wurtzite AlN, Zr–Zn complex (Zr_Al–Zn_Al), charge +1, spin 1/2, about Cs symmetry, nucleus: Al with 4 N at 1.87 to 1.90 Å, 1.9 Å from the atom with the most spin, mean of 2 alike
functional: HSE06 hybrid DFT
quadrupole coupling eQVzz/h of ²⁷Al: 4.91 MHz
field-gradient asymmetry η: 0.43
net spin on the atom (in its Voronoi cell): -0.003 electrons
net s spin on the atom (in its PAW sphere): -0.003 electrons
net p spin on the atom (in its PAW sphere): -0.004 electrons
net d spin on the atom (in its PAW sphere): 0.003 electrons